| formula | symmetry | theory | result |
|---|---|---|---|
| Ca4MgTe4S | Immm, no. 71 | HSE06 | maximum phonon frequency at Γ (simulation cell) 269.1 cm⁻¹ |
| AlTe | C2/m, no. 12 | rVV10 | maximum phonon frequency at Γ (simulation cell) 419.7 cm⁻¹ |
| Cs3AuBr2 | Immm, no. 71 | PBEsol | maximum phonon frequency at Γ (simulation cell) 77.75 cm⁻¹ |
| LiCaBr3 | R3c, no. 161 | PBEsol | maximum phonon frequency at Γ (simulation cell) 268.0 cm⁻¹ |
| K2PdH2 | I4/mmm, no. 139 | r2SCAN | maximum phonon frequency at Γ (simulation cell) 1673 cm⁻¹ |
| HfZr2GeO8 | I-42m, no. 121 | r2SCAN | maximum phonon frequency at Γ (simulation cell) 766.2 cm⁻¹; enthalpy of mixing ΔH_mix from the I-42m end members Zr3GeO8 and Hf3GeO8 -1.003 meV atom⁻¹ |
| Na2Au2Ba2TeSe3 | P1 | r2SCAN | maximum phonon frequency at Γ (simulation cell) 231.2 cm⁻¹; enthalpy of mixing ΔH_mix from the P2/c end members NaAuBaSe2 and NaAuBaTe2 5.815 meV atom⁻¹ |
| Cs4Sn4Br5Cl7 | Pm | PET-OMAD-S+D3(BJ) (machine-learned potential) | maximum phonon frequency at Γ (simulation cell) 263.1 cm⁻¹ |
| BaSrMgB2S6 | Cm | PET-MAD-S 1.6 (machine-learned potential) | maximum phonon frequency at Γ (simulation cell) 858.6 cm⁻¹ |
| AlInSbBi | Pmm2, no. 25 | r2SCAN | maximum phonon frequency at Γ (simulation cell) 296.0 cm⁻¹; enthalpy of mixing ΔH_mix from the P-4m2 end members In2SbBi and Al2SbBi 10.46 meV atom⁻¹ |
| Rb2Na2TiTe4 | C222, no. 21 | PET-MAD-S 1.6+D3(BJ) (machine-learned potential) | maximum phonon frequency at Γ (simulation cell) 286.9 cm⁻¹ |
| Ag2CdSiS2Te2 | Fmm2, no. 42 | HISS+SOC | maximum phonon frequency at Γ (simulation cell) 488.2 cm⁻¹ |